Formula; Space group; Case; Method; Remark; Result
CaSr3Se8; P2, No. 3; +0.8% uniaxial strain along [001]; PBEsol; -; "energy relative to the unstrained cell 0.135 meV/atom; uniaxial stress, positive in tension 0.198 GPa"
Ca4AsSeSCl; I-4m2, No. 119; +0.5% uniaxial strain along [100]; PBEsol; -; "energy relative to the unstrained cell 0.210 meV/atom; uniaxial stress, positive in tension 0.547 GPa"
fluorite-type CoSi2; -; +2% biaxial strain in the (001) plane, other dimensions held; PET-OMAD-S (machine-learned potential); -; "energy relative to the unstrained cell 13.21 meV/atom; mean in-plane stress, positive in tension 7.570 GPa"
Ga3Os; P4_2/mnm, No. 136; +1.2% biaxial strain in the (001) plane; PET-OMat-S (machine-learned potential); -; "energy relative to the unstrained cell 3.079 meV/atom; mean in-plane stress, positive in tension 2.201 GPa"
AlBNAs; R3m; -2% biaxial strain in the (11-20) plane; r2SCAN; -; "energy relative to the unstrained cell 12.81 meV/atom; mean in-plane stress, positive in tension -8.387 GPa"
IrLu; P6_3/mmc, No. 194; -2.4% uniaxial strain along [0001]; r²SCAN+D3(BJ)+SOC; doubtful; energy relative to the unstrained cell 5.637 meV/atom
AlCuNi; Cmcm, No. 63; +2.4% biaxial strain in the (010) plane, other dimensions held; PET-OMat-S (machine-learned potential); -; "energy relative to the unstrained cell 14.25 meV/atom; mean in-plane stress, positive in tension 7.457 GPa"
MgIn2Se4; I-42m; +1.6% biaxial strain in the (110) plane, other dimensions held; PBEsol; -; "energy relative to the unstrained cell 3.163 meV/atom; mean in-plane stress, positive in tension 1.099 GPa"
AuSrSb; P-6m2, No. 187; -0.8% uniaxial strain along [11-20]; MACE-MPA-0 (machine-learned potential); -; "energy relative to the unstrained cell 0.469 meV/atom; uniaxial stress, positive in tension -0.653 GPa"
AlNaAsH; P6_3mc, No. 186; +1% uniaxial strain along [11-20]; PET-OMAD-S (machine-learned potential); -; "energy relative to the unstrained cell 0.463 meV/atom; uniaxial stress, positive in tension 0.815 GPa"
YHBrI; P6_3mc, No. 186; +2% uniaxial strain along [0001], other dimensions held; r²SCAN+D3(BJ); -; "energy relative to the unstrained cell 0.781 meV/atom; uniaxial stress, positive in tension 0.480 GPa"
hexagonal ZnTe; P6_3mc, No. 186; +3.38% shear strain between [0001] and [1-100]; PBEsol; -; "energy relative to the unstrained cell 1.926 meV/atom; shear stress 0.654 GPa"
SnGe; Pmna; +2% uniaxial strain along [010], other dimensions held; GFN1-xTB (tight binding); -; "energy relative to the unstrained cell 2.990 meV/atom; uniaxial stress, positive in tension 1.822 GPa"
ZnMgO2; P-4m2, No. 115; +1% biaxial strain in the (001) plane; vdW-DF-C09; -; "energy relative to the unstrained cell 0.390 meV/atom; mean in-plane stress, positive in tension 0.534 GPa"
PbZr2GeS6Se2; Cm, No. 8; +1% biaxial strain in the (100) plane, other dimensions held; PET-MAD-S 1.6+D3(BJ) (machine-learned potential); -; "energy relative to the unstrained cell 1.310 meV/atom; mean in-plane stress, positive in tension 0.856 GPa"
CaF2; Fm-3m; +3.38% shear strain between [110] and [001]; r2SCAN; -; "energy relative to the unstrained cell 1.684 meV/atom; shear stress 1.187 GPa"
RbScTe2; P63/mmc; +1.6% biaxial strain in the (0001) plane, other dimensions held; PBEsol; -; "energy relative to the unstrained cell 3.842 meV/atom; mean in-plane stress, positive in tension 1.136 GPa"
Cs2O8IBr; I-4m2; +1% biaxial strain in the (001) plane; PBEsol; -; "energy relative to the unstrained cell 0.349 meV/atom; mean in-plane stress, positive in tension 0.257 GPa"
ZnBaBO3F; P-6, No. 174; +3% biaxial strain in the (11-20) plane; r²SCAN+D3(BJ)-ATM; -; "energy relative to the unstrained cell 10.15 meV/atom; mean in-plane stress, positive in tension 3.841 GPa"
B4PAs2Sb; Pmm2; +0.5% biaxial strain in the (100) plane; PBEsol; -; "energy relative to the unstrained cell 0.723 meV/atom; mean in-plane stress, positive in tension 1.702 GPa"
HfSnO3; R3m, No. 160; -1.5% biaxial strain in the (0001) plane; r2SCAN; -; "energy relative to the unstrained cell 6.190 meV/atom; mean in-plane stress, positive in tension -4.639 GPa"
A15 Nb3Ge; Pm-3n; +1.5% uniaxial strain along [001]; PBEsol; doubtful; energy relative to the unstrained cell -0.795 meV/atom
Cd3Mg2S5; Imm2, No. 44; +2% biaxial strain in the (100) plane; r²SCAN+D3(BJ)-ATM; -; "energy relative to the unstrained cell 5.648 meV/atom; mean in-plane stress, positive in tension 1.901 GPa"
orthorhombic ScLaO3; -; +1.2% uniaxial strain along [010]; PET-MAD-S 1.6 (machine-learned potential); -; "energy relative to the unstrained cell 1.067 meV/atom; uniaxial stress, positive in tension 2.180 GPa"
Hf2GeN4; I-42d, No. 122; +1.2% uniaxial strain along [001]; r2SCAN; -; "energy relative to the unstrained cell 1.402 meV/atom; uniaxial stress, positive in tension 2.849 GPa"
PbAg2O2; C2/c, No. 15; -2.4% biaxial strain in the (010) plane; r²SCAN+rVV10; -; "energy relative to the unstrained cell 6.015 meV/atom; mean in-plane stress, positive in tension -2.381 GPa"
LuScAu2O6; P2/m; +4.5% biaxial strain in the (100) plane, other dimensions held; PET-MAD-S 1.6 (machine-learned potential); -; "energy relative to the unstrained cell 60.18 meV/atom; mean in-plane stress, positive in tension 14.58 GPa"
MgSnO3; P21/m; -2.4% uniaxial strain along [010]; r2SCAN; -; "energy relative to the unstrained cell 5.473 meV/atom; uniaxial stress, positive in tension -5.667 GPa"
PdPtFe2; P4/mmm, No. 123; +2.4% biaxial strain in the (001) plane, other dimensions held; EAM (force field); -; "energy relative to the unstrained cell 18.81 meV/atom; mean in-plane stress, positive in tension 9.082 GPa"
Al2CaO4; P2_1/m, No. 11; +1.6% biaxial strain in the (001) plane; SevenNet-0 (machine-learned potential); -; "energy relative to the unstrained cell 5.689 meV/atom; mean in-plane stress, positive in tension 5.229 GPa"
Mg2SeTe; I-42d; +1.5% biaxial strain in the (100) plane; PBEsol; -; "energy relative to the unstrained cell 1.418 meV/atom; mean in-plane stress, positive in tension 0.511 GPa"
alpha-quartz GeO2; P3_121, No. 152; -1.5% biaxial strain in the (0001) plane; PBEsol; -; "energy relative to the unstrained cell 1.316 meV/atom; mean in-plane stress, positive in tension -1.048 GPa"